According to r2SCAN molecular dynamics, a recoiling Si atom in silicon (Si) (space group Fd$\bar{3}$m, No. 227) (one simulation of a primary knock-on atom with 4 bonds to silicon, 0 K cell of 144 atoms, launched with 15.7 eV roughly 3° off [211] and 22° from head-on toward a bonded neighbor, launch line passing 0.9 Å from the silicon atom 2.2 Å ahead) has a ΔE$_{pot}$ at 3.27 fs (relative to the pristine crystal) of 0.95 eV, a ΔE$_{pot}$ at 5.54 fs (relative to the pristine crystal) of 2.94 eV, a ΔE$_{pot}$ at 8.03 fs (relative to the pristine crystal) of 5.89 eV, a ΔE$_{pot}$ at 11.06 fs (relative to the pristine crystal) of 7.67 eV, a ΔE$_{pot}$ at 16.67 fs (relative to the pristine crystal) of 5.10 eV and a ΔE$_{pot}$ at 24.75 fs (relative to the pristine crystal) of 6.33 eV.
At the r2SCAN molecular dynamics level, a recoiling O atom in magnesia (MgO) (space group Fm$\bar{3}$m, No. 225) (struck atom bonded to 6 Mg, 20.6 eV transferred, single event, 184 atoms per cell, 0 K, initial momentum ~3° off [110] and 44° off the direction to a bonded atom, O lying 3.0 Å downrange at a lateral offset of 0.2 Å) shows a ΔE$_{pot}$ at 2.87 fs (relative to the pristine crystal) of 1.36 eV, a ΔE$_{pot}$ at 3.61 fs (relative to the pristine crystal) of 2.18 eV, a ΔE$_{pot}$ at 5.95 fs (relative to the pristine crystal) of 5.78 eV, a ΔE$_{pot}$ at 8.65 fs (relative to the pristine crystal) of 9.83 eV, a ΔE$_{pot}$ at 13.38 fs (relative to the pristine crystal) of 11.48 eV and a ΔE$_{pot}$ at 18.23 fs (relative to the pristine crystal) of 11.47 eV.
According to RPBE on r2SCAN geometries, a recoiling Si atom in SiGe (space group F-43m) (bonded to 4 Ge, 144-atom cell at 0 K, kicked along [0.34 0.92 -1], 49° from pointing at a bonded neighbour, on a line that passes 1.0 Å from the Si atom 3.8 Å ahead, one trajectory after a recoil of 10.9 eV) (remark: not checked against measurements) has a trajectory's peak potential energy above that of the defect-free crystal of 7.98 eV.